When Mg2Pt5ZnSi2 (P4/mbm) is calculated with r2SCAN, the interband ε2 (3 eV) is 12 and the interband ε2 (5 eV) is 6.3.
We ran r2SCAN on Sr2Ir4SnGe3 (P-4m2) and found that its interband ε2 (0.5 eV) is 51, its interband ε2 (0.75 eV) is 47, its interband ε2 (1 eV) is 33, its interband ε2 (1.25 eV) is 27, its interband ε2 (1.5 eV) is 28 and its interband ε2 (2 eV) is 14.
We ran r2SCAN on RhPtZn (Pm) and found that its interband ε2 (3 eV) is 12 and its interband ε2 (5 eV) is 5.7.
When La6Ag3N2 (I4/mmm) is calculated with r2SCAN, the interband ε2 (3 eV) is 7.3 and the interband ε2 (5 eV) is 5.5.
We ran r2SCAN on EuMg2 (P63/mmc) and found that its interband ε2 (0.5 eV) is 105, its interband ε2 (0.75 eV) is 63, its interband ε2 (1 eV) is 43, its interband ε2 (1.25 eV) is 29, its interband ε2 (1.5 eV) is 18 and its interband ε2 (2 eV) is 8.9.
We ran r2SCAN on MgIrSn (Pnma) and found that its interband ε2 (3 eV) is 10 and its interband ε2 (5 eV) is 7.0.
We ran r2SCAN on Ag2Zn8Ga (C2/m) and found that its interband ε2 (3 eV) is 9.7 and its interband ε2 (5 eV) is 2.2.
We ran r2SCAN on Zr2Pd3Al (P63/mmc) and found that its interband ε2 (3 eV) is 12 and its interband ε2 (5 eV) is 7.1.
When SrPdZn (P63/mmc) is calculated with r2SCAN, the interband ε2 (3 eV) is 6.9 and the interband ε2 (5 eV) is 2.4.
We ran r2SCAN on CaAg2Zn3 (P6/mmm) and found that its interband ε2 (3 eV) is 7.0 and its interband ε2 (5 eV) is 5.7.
When SrAgIn2 (Cmcm) is calculated with r2SCAN, the interband ε2 (0.5 eV) is 47, the interband ε2 (0.75 eV) is 46, the interband ε2 (1 eV) is 41, the interband ε2 (1.25 eV) is 29, the interband ε2 (1.5 eV) is 24 and the interband ε2 (2 eV) is 21.
We ran r2SCAN on Ta6NiRu (Pm-3) and found that its interband ε2 (3 eV) is 19 and its interband ε2 (5 eV) is 9.5.